{"compound": "RbKPbSnBr₂Cl₄", "space_group": "No. 2", "method": "G0W0 with spin-orbit coupling", "calculated energy gap [eV]": 3.01}